Calculations on a Hf substitutional on Al in cubic aluminum nitride (F-43m, no. 216) (Hf doping level: 3.7%) with TPSSh (remark: doubtful) yield a net magnetic moment of the simulation cell (spin only) of 0.250 μB and a highest spin magnetic moment among all atomic sites of 0.049 μB. Calculations on As substituting for S (site 5 of 7) in HfSn3S7Se (Cm) (1 in 14) with PBEsol yield a net magnetic moment of the simulation cell (spin only) of 1 μB and a highest spin magnetic moment among all atomic sites of 0.609 μB.